Computed values

HSE06 with spin–orbit coupling predicts that SnSe₅ (C2/m, no. 12) has a number density of carriers of each sign without doping at 600 K of 3.8e+16 cm⁻³ and a number density of carriers of each sign without doping at 900 K of 9.7e+17 cm⁻³.
r²SCAN with spin–orbit coupling gives C₁₂H₁₀Br₄Hg₂N₄ (P1̄, no. 2) (remark: The holes are so heavy that they may hop rather than move in bands, which the calculation assumes) a number density of carriers of each sign without doping at 900 K of 7.3e+15 cm⁻³.
r²SCAN with spin–orbit coupling predicts that ordered Hg₀.₅Cd₀.₅S (P4̄m2, no. 115) (remark: The undoped crystal's own electrons and holes change the coefficient by 10 μV/K or more up to 10¹⁸ per cm³ at 600 K and up to 10¹⁹ at 900 K, and the second set's often at heavier doping and lower temperature too. Those values, of which some even have their sign reversed, hang on the gap, and on giving electrons and holes the same relaxation time. r2SCAN usually makes a gap too narrow. HSE06 gives these bands a gap of 1.22 eV) has a number density of carriers of each sign without doping at 600 K of 4.2e+16 cm⁻³ and a number density of carriers of each sign without doping at 900 K of 6.5e+17 cm⁻³.
HSE06 with spin–orbit coupling predicts that Ca₃VN₃ (Cmcm, no. 63) has a number density of carriers of each sign without doping at 900 K of 7.2e+15 cm⁻³.
HSE06 with spin–orbit coupling predicts that ScPtBi (F4̄3m, no. 216) has a number density of carriers of each sign without doping at 300 K of 3.4e+18 cm⁻³, a number density of carriers of each sign without doping at 600 K of 1.2e+19 cm⁻³ and a number density of carriers of each sign without doping at 900 K of 2.7e+19 cm⁻³.
HSE06 with spin–orbit coupling predicts that YPtGe₂ (Immm, no. 71) has a number density of carriers of each sign without doping at 300 K of 3.1e+21 cm⁻³, a number density of carriers of each sign without doping at 600 K of 3.2e+21 cm⁻³ and a number density of carriers of each sign without doping at 900 K of 3.2e+21 cm⁻³.
HSE06 predicts that ordered Sb₂Se₂.₂₅S₀.₇₅ (P1̄, no. 2) has a number density of carriers of each sign without doping at 900 K of 2e+16 cm⁻³.
HSE06 with spin–orbit coupling gives CaCuN (P4₂/mmc, no. 131) a number density of carriers of each sign without doping at 900 K of 8.2e+16 cm⁻³.